Compound, Case, Theory, Remark, ΔH_rxn(298 K) [eV]
reaction 1/3 Ru3(CO)12(g) + 4 O3(g) → Ru(s) + 4 CO2(g) + 4 O2(g), -, ωB97M-V with measured sublimation enthalpies, this method missed its lab check, -17.74
reaction MoO2F2(g) + SiH(CH3)3(g) → Mo(s) + SiF2(g) + 2 CO(g) + 7/2 H2(g) + CH3(g), -, CCSD(T) with measured sublimation enthalpies, -, 4.10
reaction Rh(cod)Cp(g) + 69/2 H2O2(g) → Rh(s) + 13 CO2(g) + 43 H2O(g), "cod: 1,5-cyclooctadiene", ωB97M(2) with measured sublimation enthalpies, the same calculation in ωB97M-V missed its lab check, -114.35
the reaction TaBr5(g) + 9 SiH3Cl(g) → TaSi2(s) + 5/2 SiBr2(g) + 9/2 SiCl2(g) + 27/2 H2(g), -, CCSD(T) with measured sublimation enthalpies and rev-vdW-DF2's formation energy of the solid, -, 8.10